Simulation summary

the gas-phase reaction SiH3(NsBu2) → SiH(NsBu2) + H2 was studied in CCSD(T)//PBE0-D3(BJ) (remark: the same calculation in ωB97M-V missed its lab check), where its single-step barrier height in enthalpy at 298 K equals 250.3 kJ mol⁻¹. Within ωB97M-V//ωB97X-D3(BJ), the gas-phase DEA reaction PH2 + e⁻ → PH + H⁻ (remark: not checked against measurements) is found to have a thermodynamic threshold energy at 0 K of 2.54 eV. Within scalar-relativistic MP2, the isolated neutral Co–I diatomic system (lowest electronic state found, head-on collision, by centre-of-mass energy) (remark: not checked against measurements) is found to have a r_min at 1 eV of 1.801 Å, a r_min at 3 eV of 1.726 Å, a r_min at 10 eV of 1.571 Å, a r_min at 30 eV of 1.360 Å and a r_min at 100 eV of 1.091 Å. The band of the Si-H stretch of SiH3 bonded to C (mixed with the Si-H stretch of SiH bonded to three C; the lower in wavenumber of 2 such; 2 modes per cell) at the reacting site after the step SiH4(g) → SiH3* + H* (at two bonded surface atoms (bare Si and bare C)) on 4H-SiC(11-20) surface with all other sites capped by H (1.1 nm² cell) was studied in r2SCAN+rVV10 (remark: the product may have lower forms), where its intensity-weighted band centre (harmonic) equals 2190 cm-1, its anharmonic vibrational frequency in the Morse approximation equals 2112 cm-1 and its harmonic vibrational frequency upon H-to-D isotopic substitution equals 1576 cm-1. Substitutional tantalum on the aluminum site in copper dialuminide (CuAl2) (space group I4/mcm, no. 140) (rich limits set by the pure elements or spontaneous vacancies, ignoring other compounds) was studied in r²SCAN (remark: not checked against measurements), where its E_sol(Ta), Cu-rich, μ_Ta = E_bulk(Ta) equals 0.14 eV and its E_sol(Ta), Al-rich, μ_Ta = E_bulk(Ta) equals 0.38 eV. bond cleavage in Mo(NH)F2* yielding MoNF2* and H* on the Mo/N-terminated (001) facet of β-phase Mo2N was studied in RPBE//rev-vdW-DF2 (remark: this method puts whole depositions too far uphill), where its ΔE_rxn (species adsorbed separately) equals 0.23 eV. The reaction Sn (second layer) + Si (top layer) → Sn (top layer) + Si (second layer) (direct exchange between the top two layers; the two bonded atoms swap places directly, with no adatom or vacancy to help) on Si(001)-(2×1)-H surface with the in-plane lattice strained −1.5% from its unstrained value (2.29 nm² cell) was studied in r2SCAN+rVV10 (remark: not checked against measurements), where its ΔE_rxn equals -0.02 eV. The band of the Si-H stretch of SiH3 bonded to Ge (one mode per cell) at the reacting site before the step SiH3* → SiH* + H2(g) (at two bonded surface atoms (Ge-SiH3 and Ge-H)) on H-terminated Ge(110) (apart from the reaction site) (1.4 nm² cell) was studied in r2SCAN+rVV10, where its average length of the stretching bonds equals 1.480 Å and its Cartesian interatomic force constant along the bond equals 17.1 eV/Å².